{"formula": "gaseous In(hfac)", "case": "name: (hexafluoroacetylacetonato)indium", "xc": "G0W0@ωB97X-D3(BJ)//ωB97X-D3(BJ)", "remark": "not checked against measurements", "ionization energy of occupied level 20, counted from the highest, degenerate levels grouped [eV]": 23.8, "ionization energy of occupied level 21, counted from the highest, degenerate levels grouped [eV]": 24.5, "ionization energy of occupied level 22, counted from the highest, degenerate levels grouped [eV]": 24.8, "ionization energy of occupied level 23, counted from the highest, degenerate levels grouped [eV]": 24.9, "ionization energy of occupied level 24, counted from the highest, degenerate levels grouped [eV]": 25.6, "ionization energy of occupied level 25, counted from the highest, degenerate levels grouped [eV]": 32.6}
{"formula": "gaseous SiEt(NMe2)3", "case": "name: tris(dimethylamino)(ethyl)silane", "xc": "G0W0@ωB97X-D3(BJ)//ωB97X-D3(BJ)", "remark": "not checked against measurements", "ionization energy of occupied level 20, counted from the highest, degenerate levels grouped [eV]": 21.0, "ionization energy of occupied level 21, counted from the highest, degenerate levels grouped [eV]": 22.7, "ionization energy of occupied level 22, counted from the highest, degenerate levels grouped [eV]": 23.9, "ionization energy of occupied level 23, counted from the highest, degenerate levels grouped [eV]": 27.2, "ionization energy of occupied level 24, counted from the highest, degenerate levels grouped [eV]": 27.8}